Within r²SCAN, Na3VS4 (P-421c) is found to have an electron mass (in the ab plane) of 3.2 m_e and an electron mass (along c) of 5.5 m_e.

Within r²SCAN+rVV10, As1 F6 Li1 Sn1 (No. 143) is found to have an electron mass (in the ab plane) of 1.4 m_e and an electron mass (along c) of 1.1 m_e.

Within r²SCAN, Al2 Ba1 Ge1 S6 (No. 1) is found to have an electron mass (at 21° from [111]) of 1.1 m_e, an electron mass (at 8° from [1−1−1]) of 2.2 m_e and an electron mass (at 9° from [01−1]) of 2.8 m_e.

Ge1 Rb1 (No. 142) was studied in r²SCAN, where its electron mass (in the ab plane) equals 0.40 m_e and its electron mass (along c) equals 0.51 m_e.